First-principles data

compound & symmetry & system & theory & mean distance to the nearest neighbour [Å] & mean distance from the Zr site to its 6 nearest neighbours [Å] \\
\hline
ZrPdTe2S2 & #10 & on the lattice of PtPdTe2S2 & DFT-r2SCAN & 2.578 & 2.764 \\